First-principles data

NaReO4 [I41/a] by HSE06, on the structure from r²SCANh, of the electrons alone, at long wavelengths → n (HSE06) 1.683, birefringence at the HSE06 level 0.061
TlTbF4 [P3m1] by r2SCAN meta-GGA → volume 17.1 A^3/atom
CuPdPt2O4 [P2/m] by r²SCAN+U → enthalpy of formation -0.66 eV atom⁻¹
SrLu3AlSiO9 [P21/c] by r2SCAN meta-GGA → G 74 GPa, Young's modulus E 185 GPa
Cu2Be13Te14 [P2221] by r²SCAN+rVV10 → mean free path above which phonons carry half of the heat at 300 K (Boltzmann transport, r²SCAN) 12.4 nm, direction-averaged phonon thermal conductivity of the isotopically pure crystal at 300 K from the Boltzmann transport equation with r2SCAN 3.17 W m⁻¹ K⁻¹, four-phonon contribution to the total scattering rate of heat-carrying phonons at 300 K (BTE, r2SCAN) 24.0 %
(150)-oriented Cu2PaTe3 surface [Cmcm] by r²SCAN+rVV10 → work function Φ 4.27 eV
(110)-oriented BaTaO3 surface [Pm-3m] by r²SCAN+rVV10 → surface energy 1.66 J/m^2
KLu2CuO4 [P-3m1] by r2SCAN meta-GGA → enthalpy of formation -2.79 eV atom⁻¹